First-principles data

amorphous indium gallium oxide with an atomic In:Ga ratio of 1:5, O atom (bonded to 3 Ga; 3.64 Å from the defect) at an O vacancy (charge 0; the missing O was bonded to 4 Ga; nearest metals Ga at 1.5 Å, Ga at 2.0 Å, Ga at 2.3 Å, Ga at 2.4 Å and Ga at 3.3 Å) | r²SCAN (remark: not checked against measurements; a learned potential made the glass; with the core hole its sign may differ) | initial-state O 1s binding-energy shift (relative to its element's mean in the defect-free film): -0.34 eV | initial-state O 1s binding-energy shift (relative to the same atom without the defect): -0.12 eV
amorphous indium gallium oxide with an atomic In:Ga ratio of 1:2, O atom (bonded to 2 In and 2 Ga; 3.03 Å from the defect) at an O vacancy (charge +2; the missing O was bonded to 2 Ga; nearest metals Ga at 1.9 Å, Ga at 2.7 Å, Ga at 2.8 Å, In at 2.8 Å and Ga at 3.1 Å) | r²SCAN (remark: not checked against measurements; a learned potential made the glass; without the cell's charged background, about 0.2 eV higher per unit of positive charge; with the core hole its sign may differ) | initial-state O 1s binding-energy shift (relative to its element's mean in the defect-free film): 0.21 eV | initial-state O 1s binding-energy shift (relative to the same atom without the defect): 0.09 eV
amorphous InGaZnO_x (In/Ga/Zn molar ratio 2/3/1), O atom (bonded to 1 In and 2 Ga; to 3 In and 1 Ga without the defect; 2.57 Å from the defect) at interstitial H (charge -1; as H on metal; nearest metals In at 1.8 Å, Ga at 1.9 Å, In at 2.5 Å, Zn at 2.6 Å and In at 3.2 Å) | r²SCAN (remark: not checked against measurements; a learned potential made the glass; usually not the lowest form at this charge; without the cell's charged background, about 0.2 eV higher per unit of positive charge; with the core hole its sign may differ) | initial-state O 1s binding-energy shift (relative to its element's mean in the defect-free film): 0.20 eV | initial-state O 1s binding-energy shift (relative to the same atom without the defect): -0.08 eV
amorphous gallium zinc oxide with an atomic Ga:Zn ratio of 2:1, O atom (bonded to 2 Ga; 2.53 Å from the defect) at an O vacancy (charge 0; the missing O was bonded to 2 Ga and 1 Zn; nearest metals Ga at 1.2 Å, Ga at 1.5 Å, Zn at 2.7 Å, Ga at 3.5 Å and Zn at 3.6 Å) | r²SCAN (remark: not checked against measurements; a learned potential made the glass; includes a lasting rearrangement of the glass; with the core hole its sign may differ) | initial-state O 1s binding-energy shift (relative to its element's mean in the defect-free film): -0.99 eV | initial-state O 1s binding-energy shift (relative to the same atom without the defect): -0.33 eV
amorphous indium zinc oxide with an atomic In:Zn ratio of 1:2, O atom (bonded to 2 In and 2 Zn; 2.46 Å from the defect) at an O vacancy (charge +2; the missing O was bonded to 2 In and 2 Zn; nearest metals Zn at 1.7 Å, In at 2.2 Å, In at 2.3 Å, Zn at 2.9 Å and Zn at 3.2 Å) | r²SCAN (remark: not checked against measurements; a learned potential made the glass; without the cell's charged background, about 0.2 eV higher per unit of positive charge; with the core hole its sign may differ) | initial-state O 1s binding-energy shift (relative to its element's mean in the defect-free film): 0.36 eV | initial-state O 1s binding-energy shift (relative to the same atom without the defect): 0.17 eV